{"formula": "Ni3Rh8", "sg": "C2/m", "xc": "DFT (r2SCAN)", "largest site-resolved magnetic moment [μ_B]": 0.96, "μ_0M_s [T]": 0.00, "absolute value of the spin polarization at EF [%]": 0.00, "energy advantage of parallel spin alignment over the best alternative arrangement [meV per magnetic atom]": -4}
{"formula": "In11S16", "sg": "R-3m", "xc": "linear response in r2SCAN", "EPC constant λ calculated with r2SCAN": 0.50}
{"formula": "Al7B12", "sg": "Immm", "case": "no spin", "xc": "DFT (r2SCAN)", "D_calc [g/cm^3]": 3.18, "cohesive energy (E_coh) [eV atom⁻¹]": 5.23, "density of states at the Fermi energy [per eV per atom]": 0.127}
{"formula": "Al3ILi4Te6", "sg": "R3", "case": "temperature: 300", "xc": "Boltzmann equation in the hybrid HSE06", "average κL at room temperature (HSE06, BTE) [W m-1 K-1]": 4.11, "lowest principal lattice thermal conductivity (LTC) at room temperature from an HSE06 phonon BTE calculation [W m-1 K-1]": 3.95, "ratio of maximum to minimum directional lattice thermal conductivity at room temperature from the Boltzmann transport equation with HSE06": 1.12, "mean fractional phonon linewidth ⟨Γ/ω⟩ at room temperature from HSE06 [%]": 1.6, "fractional contribution of the wave-like channel to κph at room temperature (BTE, HSE06 force constants) [%]": 2.17}